| compound | symmetry | case | expt. | functional | remark | result |
|---|---|---|---|---|---|---|
| Sn3Br4I2 | P-3m1, #164 | biaxially strained by +2% in the (0001) plane | - | rev-vdW-DF2 | doubtful | direction-averaged hole mass mh (harmonic mean) 1.128 mₑ |
| bismuth fluoride BiF3 | P6_3/mmc, #194 | under an applied pressure of 5 GPa | BiF3 (phase not stated) at ambient pressure: refractive index = 1.74 (at 589 nm) | r2SCANh | - | threshold energy for strong absorption (10 per micrometer) 6.838 eV; reflectance R at λ = 589 nm 9.196 %; refractive index n (λ = 589 nm) 1.871; extinction coefficient k at 589 nm 0.000; refractive index n (λ = 193 nm) 2.495; extinction coefficient k at 193 nm 0.000 |
| Hf-Nb-Al compound Hf2NbAl | Cmcm, #63 | ε_[001] = -3%, uniaxial | - | r2SCAN | - | a-axis lattice constant 6.453 Å; unit-cell parameter b 9.976 Å; lattice parameter c 4.742 Å; theoretical density 10.38 g cm⁻³; mean nearest-neighbour distance 2.898 Å; minimum first-shell coordination distance d_min of Hf 2.887 Å |
| strontium copper titanium hydride SrCuTiH6 | F-43m, #216 | - | - | PET-OMat-S (machine-learned potential) | - | V/N 12 Å^3/atom |
| Rh-Cd-In compound Rh3Cd2In | P4/mmm, #123 | - | - | HSE06 | - | average DOS within approximately ±0.2 eV of the Fermi level 0.343 states/eV per atom; modulus of rigidity (Hill average) 67.20 GPa; polycrystalline Young's modulus (Hill) 176.2 GPa; second-order elastic constant C11 208.9 GPa; second-order elastic constant C12 131.4 GPa; second-order elastic constant C13 129.6 GPa |
| C2ClNO | P-1, #2 | under an applied pressure of 1.5 GPa | - | r2SCAN+D3(BJ) | doubtful | direction-averaged hole mass mh (harmonic mean) 3.812 mₑ |
| Mn-Fe-Hg-Al compound Mn3FeHg2Al2 | Fmmm, #69 | - | - | PBEsol | - | theoretical density 9.739 g cm⁻³; mean nearest-neighbour distance 2.722 Å; a-axis lattice constant 7.678 Å; unit-cell parameter b 7.719 Å; lattice parameter c 7.776 Å; average distance from the Hg site to its 12 nearest neighbors 2.731 Å |
| tungsten vanadium phosphide WV3P4 | Pm, #6 | - | - | r2SCAN | - | formation enthalpy -0.8 eV per atom |